| crystal | space group | case | method | median speed of heat-carrying phonons along the highest-κ direction [km s⁻¹] | median relaxation time τ of the heat carriers in the direction of maximum thermal conductivity [ps] |
|---|---|---|---|---|---|
| GeO | Pca21 | at 600 K | r²SCAN+rVV10 | 2.2 | 12 |
| ScSbS3 | P21/m | at 600 K | r²SCAN+rVV10 | 2.0 | 7.4 |
| SmBi2O4I | P4/mmm | at 300 K | r²SCAN | 1.6 | 11 |
| BaNdCuO2(BO3) | P4bm | at 600 K | r²SCAN | 2.1 | 2.0 |